Simulation summary

Formula, Case, Method, Remark, Result
Ge(001) 2×1 surface without co-adsorbates, "reaction AsH* → As* + H* (decomposition of an adsorbed fragment; the group's H moves to a surface Ge atom that is three or more bonds from its site) bridging neighbouring atoms of two dimers in one row (Ge and Ge), A = 2.56 nm² per surface cell", HSE06-D3(BJ)//r2SCAN+rVV10, r2SCAN+rVV10 missed its lab check on barriers; a spin crossing wasn't calculated; its electronic state is in doubt; other bonds change too; the surface rearranged as it relaxed, activation barrier 1.22 eV; reverse barrier 1.52 eV
dimerized Si0.5Ge0.5(100)-(2×1) with all dimer atoms singly capped by hydrogen, "etch step Cl2(g) → Cl (on a further Ge) + Cl (on a further Si), with the surface's Si-Ge parted (the first reaction of Cl2 near the Ge-Si back bond of (*Ge)(*Si)(*SiH)GeH), at a site with one Ge that starts bonded to H at 1.54, Si at 2.40, Si at 2.46 and Ge at 2.44 Å, 1.22 nm² cell", RPBE//r2SCAN+rVV10, r2SCAN+rVV10 missed its lab check on barriers; another bond may react more easily; one random arrangement of the alloy, activation barrier (from the adsorbed state) 0.41 eV; transition-state energy (relative to the separated reactants) 0.49 eV; reverse barrier 2.79 eV; overall barrier (largest rise from any state to a later one) 0.49 eV
α-cristobalite SiO2(101) with 4.9 single silanols per nm², "reaction O-H* + SiMe(OMe)3 + MeNH2 → O-SiMe(OMe)2* + MeOH + MeNH2 (first ligand exchange), 1.63 nm² cell", r2SCAN+rVV10, this method missed its lab check on barriers, "activation barrier (from the adsorbed state) 0.58 eV; transition-state energy (relative to the separated reactants) -1.28 eV; reverse barrier (from the adsorbed products) 0.50 eV; overall barrier (largest rise from any state to a later one, desorption included) 1.27 eV"
uncovered (10-10) face of ZnO in the wurtzite structure, "reaction SiH3* → SiH2* + H* (further dissociation; following SiH3(NiPr2) → SiH3* + NiPr2*; the grafted Si is bonded to one O of the surface), A = 1.34 nm² per surface cell", r2SCAN+rVV10, not checked against measurements, activation barrier 0.30 eV; reverse barrier 0.67 eV